DFT results

compound & space group & case & functional & result \\
\hline
monoclinic MoTl$_2$O$_4$ & C2 & - & DFT (r2SCAN) & enthalpy of formation -1.7 eV atom⁻¹ \\
orthorhombic PbAuCa & Pnma & (111)-oriented surface & DFT (r2SCAN) & surface formation energy 0.7 J m-2 \\
rhombohedral TaThN$_3$ & R3c & - & DFT (r2SCAN) & enthalpy of formation -1.7 eV atom⁻¹ \\
trigonal Li$_2$Hf$_5$C$_2$N$_{10}$ & P$\bar{3}$m1 & - & a learned potential, on slabs that it relaxed and DFT didn't & area-weighted surface energy of the Wulff shape (MLIP-relaxed slabs, no DFT relaxation) 0.93 J m-2; area fraction of the dominant facet family in the Wulff shape (MLIP-relaxed slabs, no DFT relaxation) 49 %; flatness of the Wulff polyhedron based on surface slabs relaxed only with a machine-learned force field 2.14; equilibrium morphology elongation (slabs optimised with an ML potential, not with DFT) 1; sphericity of the equilibrium crystal shape from slabs relaxed with a machine-learning potential rather than DFT 0.78 \\